DFT results

Compound & Space group & Case & Theory & Remark & Result \\
\hline
V2Mo2Al3 & R-3m, rhombohedral & - & r²SCAN & - & distance to the convex hull 83 meV per atom \\
Fe3IrP2 & Pmc2_1, orthorhombic & - & r²SCAN & - & iridium electric field gradient (Vzz) 12.8 ×10²¹ V/m²; asymmetry parameter of the electric field gradient at Ir 0.25; magnitude of the Ir quadrupole coupling constant 253 MHz; highest ν_NQR(Ir) 128 MHz \\
SbTe & P-3m1, trigonal & p-type transport & HSE06 + spin-orbit coupling & - & maximum PF/τ at 300 K 5.1 ×10¹⁰ W/(m K² s); maximum PF/τ at 600 K 7.8 ×10¹⁰ W/(m K² s) \\
Pb2ZrTiO6 & P4mm, tetragonal & conduction-band electrons & HSE06 + spin-orbit coupling & - & absolute Seebeck coefficient S(T = 600 K) at doping level N = 1e+18 cm⁻³ -454 μV K⁻¹; absolute Seebeck coefficient S(T = 600 K) at doping level N = 1e+19 cm⁻³ -260 μV K⁻¹; absolute Seebeck coefficient S(T = 600 K) at doping level N = 1e+20 cm⁻³ -101 μV K⁻¹ \\
Li4SnIrO6 & C2 & - & r²SCAN & - & calculated band gap in the presence of spin-orbit coupling 0.49 eV \\
Bi2Al4O9 & Pbam, orthorhombic & interstitial Bi (Bi_i), at the defect's most favorable μ limit & r²SCAN with HSE06 band edges & further charges may be stable & formation energy E_f of the defect with charge +2 for a Fermi level at the top of the valence band 0.73 eV \\
AlScO3/In2AsP & - & - & r²SCAN & a learned potential made the glass; this method failed its lab check & gate dielectric density 3.316 g/cm3; insulator's high-frequency relative permittivity ε∞ 3.418 \\
Lu2ZrO5 & Cmcm, orthorhombic & Nb atom occupying a Zr lattice site (NbZr), at the defect's most favorable μ limit & r²SCAN with HSE06 band edges & - & defect formation energy E^f for a mid-gap Fermi level -0.58 eV \\